First-principles data

r²SCAN+SOC predicts that trigonal TlAgGeCl6 (space group P312) has a direction-averaged hole mass mh (harmonic mean) of 1.710 mₑ.
TASK gives CdHgZn2Te4 (space group Cm) a direction-averaged hole mass mh (harmonic mean) of 0.223 mₑ.
BEEF-vdW predicts that orthorhombic Hg3K3Rb3Te2Se (space group Imm2) (remark: doubtful) has a direction-averaged hole mass mh (harmonic mean) of 0.829 mₑ.
r²SCAN predicts that tetragonal rubidium barium antimonide RbBaSb (space group P4/nmm) (remark: doubtful) has a direction-averaged hole mass mh (harmonic mean) of 1.230 mₑ.
GGA-PBEsol predicts that Tl2CdGeS4 (space group I-42m) has a direction-averaged hole mass mh (harmonic mean) of 0.627 mₑ, an arithmetic mean of the Voigt and Reuss shear moduli of 12.38 GPa, an E_VRH of 33.05 GPa, an elastic stiffness constant C11 of 51.21 GPa and an elastic stiffness constant C12 of 19.46 GPa.
r²SCAN+rVV10 gives SnPbSi2S6 (space group P312) a direction-averaged hole mass mh (harmonic mean) of 1.387 mₑ.
LDA gives Pb2Zn4S5Se (space group R3m) a direction-averaged hole mass mh (harmonic mean) of 0.498 mₑ.
r²SCAN+D4 predicts that tetragonal BiSr4Te2Br (space group I4/mmm) has a direction-averaged hole mass mh (harmonic mean) of 0.446 mₑ.
GGA-PBEsol predicts that tetragonal hafnium platinum oxide HfPtO4 (space group I41md) has a direction-averaged hole mass mh (harmonic mean) of 1.540 mₑ, an arithmetic mean of the Voigt and Reuss shear moduli of 80.37 GPa, an E_VRH of 216.4 GPa, an elastic stiffness constant C11 of 450.4 GPa and an elastic stiffness constant C12 of 24.53 GPa.
GGA-PBEsol gives In3PO7 (space group R3m) (remark: doubtful) a direction-averaged hole mass mh (harmonic mean) of 2.845 mₑ.
mTASK gives hexagonal GaSr3PO3 (space group P63/mmc) (remark: doubtful) a direction-averaged hole mass mh (harmonic mean) of 1.083 mₑ.
TM gives monoclinic rubidium strontium cadmium sulfide Rb2SrCd2S4 (space group C2/m) (remark: doubtful) a direction-averaged hole mass mh (harmonic mean) of 1.151 mₑ.